[RPBE] Zr4Co4BiSb3 [No. 215]: V/N = 20 Å³/atom
[DFT (PBEsol)] AgNaClBr [No. 156], at the lattice parameters of AgCuClBr: theoretical direct gap Eg,dir = 1.869 eV
[PET-OMat-S (machine-learned potential)] Zr3Sn3N8 [R-3m] (remark: without LO-TO splitting): highest-frequency Γ mode without LO–TO splitting = 749 cm^-1
[DFT (PBEsol)] HfTiNbN3 [No. 107]: V/N = 10 Å³/atom
[PBE0] ScGaO3 [No. 194]: theoretical bandgap energy = 5.5 eV
[DFT (PBE)] BaSrCaMgSi2O8 [No. 156], uniaxially strained by -1.5% along [0001]: length of lattice vector a = 5.546 angstrom, cell parameter along the c axis = 6.874 angstrom, density = 4.294 g/cc, mean nearest-neighbour distance = 1.844 angstrom, minimum first-shell distance around Si = 1.604 angstrom, longest Si bond length in the first coordination shell = 1.657 angstrom
[DFT-LDA] 6H-ZnS, uniaxially strained by -3% along [0001]: ΔE vs. the undeformed cell = 7.167 meV atom⁻¹, uniaxial tensile stress (negative in compression) = -4.030 GPa
[PET-OMat-S (machine-learned potential)] TiSi3Ge4 [P-43m]: E_form = 0.2 eV atom⁻¹
[DFT (PBE)] SnGeSi4O12 [No. 5], biaxial ε∥ = -1%, (001) plane: longest Si bond length in the first coordination shell = 1.644 angstrom, out-of-plane strain ε⊥ for the (001) orientation = 0.142 %
[DFT (PBE)] Ti2MnIr [P4/mmm]: C44 = 79.49 GPa, polycrystalline Poisson's ratio ν (Hill average) = 0.295, aggregate compressional wave velocity VP = 5.837 km/s, transverse elastic wave velocity in the polycrystal = 3.149 km/s, Debye temperature from elastic constants = 433.7 K
[r2SCAN meta-GGA] BaAlGe [P-6m2]: V/N = 28 Å³/atom
[DFT (PBEsol)] OsS2 [No. 58], at the lattice parameters of MnS2: mean nearest-neighbour distance = 2.190 angstrom, mean distance d_avg of the 6 nearest atoms from the Os site = 2.255 angstrom